Simulation summary

When solid Co(hmds)(tmeda)(C4H14NSi2) (C4H14NSi2 has SMILES C[SiH](C)[N-][SiH](C)C) (molecular solid, space group P21, 2 formula units in the primitive cell) is calculated with r2SCAN+rVV10//rev-vdW-DF2 (remark: the same calculation in rev-vdW-DF2 missed its lab check on differences between like compounds), the static energy of sublimation ΔE_sub, phonons and molecular vibrations excluded is 145.3 kJ mol⁻¹ and the Δ_subH at 298 K (approximated by static Δ_subE − 2RT) is 140.4 kJ mol⁻¹. We ran PBE0-D4//rev-vdW-DF2 on the sublimation 1/2 Sn2F4(s) → SnF2(g) (molecules joined by long bonds, space group C2/c, 4 formula units per primitive cell) (remark: the same calculation in rev-vdW-DF2 missed its lab check on differences between like compounds) and found that its static energy of sublimation ΔE_sub, phonons and molecular vibrations excluded is 174.5 kJ mol⁻¹ and its subl. enthalpy (298 K) is 170.5 kJ mol⁻¹. We ran rev-vdW-DF2 on the sublimation 1/3 Sn3(Me)6S3(s) → SnC2H6S(g) (molecular solid, space group P43212, 4 formula units in the primitive cell) (remark: this method missed its lab check on differences between like compounds; this functional's sublimation energies depend on the pseudopotentials) and found that its static energy of sublimation ΔE_sub, phonons and molecular vibrations excluded is 206.2 kJ mol⁻¹ and its Δ_subH at 298 K (approximated by static Δ_subE − 2RT) is 201.2 kJ mol⁻¹. When the reaction SnCl2(cr) = SnCl2(g) (chain structure, space group Pnma, 4 formula units per primitive cell) is calculated with r2SCAN-D4//rev-vdW-DF2 (remark: the same calculation in rev-vdW-DF2 missed its lab check on differences between like compounds), the static energy of sublimation ΔE_sub, phonons and molecular vibrations excluded is 126.1 kJ mol⁻¹, the subl. enthalpy (298 K) is 121.5 kJ mol⁻¹ and the change in D4 dispersion energy on sublimation (static, gas minus crystal) is 27.6 kJ mol⁻¹.